DFT results

ordered Ga1.125Al0.875O3 [R3, rhombohedral] / r2SCAN / bulk modulus K: 243 GPa
Zr5Pd6Sn9 [Pnna] / r2SCAN / bulk modulus K: 108 GPa
Tl2Ta2O7 [Imma, orthorhombic] / r2SCAN / bulk modulus K: 168 GPa
MoCd7As16 [I222, orthorhombic] / r2SCAN / bulk modulus K: 44 GPa
BaGa2Te4 [Fddd, orthorhombic] / r2SCAN+rVV10 / bulk modulus K: 28 GPa
NaNb9C6S6 [P-31m, trigonal] / r2SCAN / bulk modulus K: 81 GPa
Ti3Pt2C2 [P2/m] / r2SCAN / bulk modulus K: 218 GPa
Sr6La6RhPd24Zn8 [Pm-3m, cubic] / r2SCAN / bulk modulus K: 89 GPa
CoMnO2 [R-3m] / r2SCAN / bulk modulus K: 181 GPa
Sc5CN4 [I4/m, tetragonal] / r2SCAN / bulk modulus K: 201 GPa
V2SiS4 [Pnma, orthorhombic] / r2SCAN+rVV10 / bulk modulus K: 76 GPa
CsSn2Br5 [I4/mcm, tetragonal] / r2SCAN+rVV10 / bulk modulus K: 14 GPa
Ti4C3Cl [P63/mmc, hexagonal] / r2SCAN / bulk modulus K: 166 GPa
Hf2CuZnGe2 [Pmc21, orthorhombic] / r2SCAN / bulk modulus K: 139 GPa
Ta35WN18 [P1] / r2SCAN / bulk modulus K: 302 GPa
Nb3F7 [Cmce, orthorhombic] / r2SCAN+rVV10 / bulk modulus K: 45 GPa